First-principles data

RPBE gives N diffusion along the coincidence interface of Ru(0001) with TiN(001) (matched at 16:11 surface cells, rotated by 4.3°, TiN strained by 3.1% and -0.2%) (remark: the same calculation in r2SCAN missed its lab check; an idealized interface) a N_i migration barrier, [2$\bar{1}$$\bar{1}$0] direction of 1.29 eV and a N_i migration barrier, [01$\bar{1}$0] direction of 1.29 eV.
DFT-PBEsol gives diffusion of N along the (10$\bar{1}$2)[1$\bar{2}$10] symmetric tilt GB in hcp Ru (remark: the same calculation in r2SCAN missed its lab check) a N_i migration barrier, [1$\bar{2}$10] direction of 0.78 eV and a N_i migration barrier, [10$\bar{1}$$\bar{1}$] direction of 2.01 eV.
RPBE gives diffusion of N along the Cu(111)–α-quartz SiO$_2$(0001) coincidence boundary, SiO$_2$ being O-terminated (matched at 4:1 surface cells, rotated by 0°, SiO2 strained by 2.8% and 2.8%) (remark: the same calculation in r2SCAN missed its lab check; an idealized interface; some host atoms leave their sites in the lowest form) a N_i migration barrier, [$\bar{1}$01] direction of 0.49 eV and a N_i migration barrier, [1$\bar{2}$1] direction of 0.49 eV.